Simulation summary

Task: estimate the PET-OMat-S (machine-learned potential) result for tetragonal Ru2FeNiAl4 intermetallic in P4mm.
Answer: GH 92.22 GPa, Hill Young's modulus EH 234.5 GPa, C11 245.2 GPa, C12 129.6 GPa, C13 128.2 GPa and C33 280.6 GPa

Task: estimate the PBEsol result for trigonal barium strontium tantalum oxide Ba3SrTa2O9 in P-3m1.
Answer: GH 50.92 GPa, Hill Young's modulus EH 130.7 GPa, C11 209.2 GPa, C12 75.60 GPa and C13 73.04 GPa